Computed values

| Crystal | Space group | Functional | Average electron effective mass [m_e] |
|---|---|---|---|
| orthorhombic Ba4CN4 | Pnma | DFT-r2SCAN | 0.92 |
| monoclinic Cl6MoPb | C2/c | r2SCAN+U+rVV10 | 15.00 |
| triclinic C6H16Cl4N2O4Pd | P-1 | r2SCAN+rVV10 | 6.90 |
| monoclinic K3Se6Tm2Y | C2/m | r2SCAN+rVV10 | 0.52 |
| rhombohedral FOSm | R-3m | DFT-r2SCAN | 1.20 |
| CsSbF6 | R-3 | DFT-r2SCAN | 0.89 |
| CaMgSn | P21/m | DFT-r2SCAN | 0.22 |
| RbGeVTe3 | P21/m | r2SCAN+rVV10 | 6.40 |
| K4V2O5S2 | C2/m | DFT-r2SCAN | 2.30 |
| orthorhombic BrClFe | Cmc21 | r2SCAN+U+rVV10 | 2.10 |
| orthorhombic Br8SnSr3 | C222 | r2SCAN+rVV10 | 1.30 |
| monoclinic CaO8P2V2 | C2/c | r2SCAN+U | 1.40 |
| cubic Cl6Fr2GaNa | Fm-3m | r2SCAN+rVV10 | 0.49 |
| monoclinic CuF2MoO3 | P21/m | DFT-r2SCAN | 16.00 |
| orthorhombic Ba2O7Ta2 | Cmcm | DFT-r2SCAN | 1.30 |
| orthorhombic CrF6Ra2 | Cmce | r2SCAN+U | 8.60 |